Crystal & Case & Functional & Remark & Result \\
\hline
H/Si(110) & reaction H(g) + H* → H2(g) (abstraction by a radical) at a surface Si atom, lateral cell area of 1.25 nm² & r2SCAN+rVV10 & this method missed its lab check on barriers; no saddle was found & activation barrier (from the start of the path) 0.00 eV \\
OH- and NH-terminated β-Si$_{3}$N$_{4}$(0001) (6.0 OH/nm², 6.0 NH/nm²) & reaction Ru(cymene)(chd) → Ru(cymene)* + chd (Ru(cymene)(chd) = (1,3-cyclohexadiene)(p-cymene)ruthenium), slab cell with a surface area of 1.50 nm² & r2SCAN+rVV10 & this method missed its lab check on barriers; a lower path may exist; from a constrained structure, not a true saddle; the slab has a lower form & activation barrier (from the adsorbed state) 3.43 eV; transition-state energy (relative to the separated reactants) 2.55 eV \\